{"compound": "Co2TiAg", "space_group": "Pmm2", "method": "EAM (force field)", "remark": "doubtful: it relaxed to a cell whose proportions differ from the given one's by over 8%", "lowest optical phonon frequency at Γ (imaginary shown as negative) [1/cm]": 92.29}